Calculated properties

With PBEsol on rescaled r2SCAN geometries, we obtain for a pair of substitutional vanadium (replacing copper) and interstitial oxygen atoms in copper [Fm$\bar{3}$m, no. 225] (108-atom host supercell) (remark: not checked against measurements; only an order of magnitude, with no vibrational entropy) a log10 of the equilibrium pairing constant (the pairs' concentration over the product of the lone atoms', all per host atom, in dilute solution at 100 °C) of 16.5 and a log10 of the equilibrium pairing constant (the pairs' concentration over the product of the lone atoms', all per host atom, in dilute solution at 400 °C) of 9.5.
With PBEsol on rescaled r2SCAN geometries, we obtain for interstitial O paired with Mo substituting for Ru in ruthenium metal [P6$_3$/mmc, no. 194] (96-atom host supercell) (remark: not checked against measurements; only an order of magnitude, with no vibrational entropy) a log10 of the equilibrium pairing constant (the pairs' concentration over the product of the lone atoms', all per host atom, in dilute solution at 100 °C) of 7.0 and a log10 of the equilibrium pairing constant (the pairs' concentration over the product of the lone atoms', all per host atom, in dilute solution at 400 °C) of 4.1.